When an O atom (bonded to 1 O at 1.46 Å and 2 Hf at 2.17 to 2.18 Å; 0.0 Å from the defect's centre; 1.8 Å into the amorphous HfO2 from the interface) at an O dangling bond (backed by two Hf) (charge +1; 1.8 Å into the amorphous HfO2 from the interface) in a stack of monolayer MoS2 capped with amorphous HfO2 is calculated with HSE06 ΔSCF on HSE06+D3(BJ) geometries (remark: atoms' shifts narrowly missed their lab check; one small model of the interface), the core-level O 1s binding-energy shift (relative to the same atom without the defect) is 1.28 eV.

When Zr substituting for Hf at the 180° domain wall on (010) in ferroelectric orthorhombic (Pca2_1) Hf0.5Zr0.5O2 (tetragonal pattern preserved, polar layers aligned, layered cation ordering alternating along c, charge state 0, defect at (0, 0, 0) in the nonpolar parent cell, one defect per 53 Å² of wall area, wall motion with O remaining inside its cation tetrahedron) is calculated with r²SCAN on r²SCAN+rVV10 geometries (remark: not checked against measurements), the barrier for the wall to step through the defect (easier direction) is 0.110 eV, the barrier for the wall to step through the defect (harder direction) is 0.139 eV, the highest overall climb for the wall to pass the defect (easier direction) is 0.180 eV, the highest overall climb for the wall to pass the defect (harder direction) is 0.184 eV and the barrier for the same area of wall without the defect is 0.158 eV.

We ran r²SCAN+rVV10 on the 7-cation-layer unsupported (100) slab of anatase TiO2 (space group I41/amd) (clean slab) (remark: not checked against measurements) and found that its surface energy (mean of both faces) is 1.00 J/m² and its magnitude of the difference between its faces' vacuum levels is 0.00 eV.

When the transition state of the gas-phase silylation Ru(MeCp)2 + SiH4 → Ru(MeCp)(SiH3) + MeCpH (singlet path, step 1 of 2; MeCpH: 1-methylcyclopentadiene) is calculated with ωB97X-D3(BJ), the magnitude of the imaginary frequency is 212 cm-1, the Ru-H distance (additional bond between the two reactants) is 1.97 Å, the Ru-H Mayer bond order (additional bond between the two reactants) is 0.19 and the total Hirshfeld charge on the first reactant's atoms is 0.09 e.

We ran r²SCAN+rVV10 with PBEsol's Born charges and ε∞ on TiO2 (rutile) ((110) film strained 50% of the way to the lattice of RhO2, space group Ima2, the ideal rutile cell's axes a ≤ b, single domain at 0 K and fixed strain) (remark: this method missed its lab check; functionals disagree on how polar it is; undoped rutile TiO2 comes out much too soft) and found that its permittivity between fields of ±1 MV/cm (normal to the film) is 273, its polarization induced by 1 MV/cm (normal to the film) is 24.05 μC/cm² and its energy density stored at 1 MV/cm (normal to the film) is 8.29 J/cm³.

We ran ωB97M-V//ωB97X-D3(BJ) on the gas-phase dissociative electron attachment e⁻ + SeH(NMe2) → Se(NMe2)⁻ + H (remark: not checked against measurements) and found that its thermochemical threshold energy at 0 K is 1.31 eV.

We ran harmonic transition-state theory on optB88-vdW//rev-vdW-DF2 on the surface reaction CH3C(CH2)OH_ads → CH3C(CH)OH_ads + H_ads on single-crystal Mo(110) (remark: the same calculation in rev-vdW-DF2 missed its lab check on barriers) and found that its log10 of the forward rate constant in s⁻¹ (200 °C) is 10.0, its log10 of the forward rate constant in s⁻¹ (300 °C) is 10.6, its log10 of the forward rate constant in s⁻¹ (400 °C) is 11.1, its log10 of the backward rate constant in s⁻¹ (300 °C, per site at unit coverages) is 4.7 and its log10 of the reaction probability per collision from the gas (300 °C) is 0.0.

When the band of the antisymmetric stretch of H bonded to B and Ge (mixed with the symmetric stretch of H bonded to B and Ge; one mode per cell) at the reacting site after the step B2H6(g) → BH3* + BH3(g) (at the two atoms of one dimer (bare Ge and bare Ge)) on otherwise H-covered Si(001)-2×1, with its top layer of Ge (2.4 nm² per periodic cell) is calculated with rev-vdW-DF2 (remark: the product may have lower forms), the harmonic wavenumber is 1389 cm-1.

When the reaction S-H* + HfCl4 → S-HfCl3* + HCl (first ligand exchange) on zinc-blende ZnS(110), with one H2S for each top Zn, a third of them split into SH and H (in-plane supercell area 1.22 nm²) is calculated with transition-state theory on rev-vdW-DF2//r²SCAN+rVV10 (remark: r2SCAN+rVV10 missed its lab check on barriers; the products lie above the transition state), the log10 of the rate constant of crossing the barrier in s⁻¹ (from the adsorbed state, 300 °C) is 6.9 and the log10 of the rate constant of crossing the barrier in s⁻¹ (from the adsorbed state, 400 °C) is 7.8.

We ran rev-vdW-DF2 on r²SCAN+rVV10 geometries on the reaction Si-N + H2 → Si-H + H-N of one molecule with one Si-N bond in SiOCN (amorphous, 11 at% H, model formula Si40O40N18C10H14) (at one 1.74 Å bond picked for a low transition state, with the attacked Si bonded to 1 O, 1 N and 2 C, and the leaving N to 1 H and 2 Si at angles of 113° and 121° to the bond) (remark: not checked against measurements; the glass is a bond-switching model) and found that its energy of the molecule beside the bond before it reacts (relative to the free gas and the empty glass) is -0.14 eV.

When an O atom (bonded to 3 Ga and 1 Zn at 1.86 to 2.24 Å) in amorphous phase of In-Ga-Zn-O with 1:4:1 cation stoichiometry (defect-free quenched configuration #2) is calculated with LAK on r²SCAN geometries (remark: such values missed their lab check; a learned potential made the glass), the quadrupole coupling C_Q of ¹⁷O is 1.25 MHz.

When an O atom (bonded to 2 In and 1 Ga; 2.02 Å from the defect) at an O vacancy (charge +2; the missing O was bonded to 1 In, 1 Ga and 1 Zn; nearest metals In at 2.2 Å, Zn at 2.2 Å, Ga at 2.8 Å, Zn at 3.1 Å and In at 3.5 Å) in amorphous InGaZnO4 with a low mass density of 5.24 g cm⁻³ is calculated with HSE06 on r²SCAN geometries (remark: such values missed their lab check; a learned potential made the glass; includes a lasting rearrangement of the glass), the quadrupole coupling C_Q of ¹⁷O is 6.14 MHz.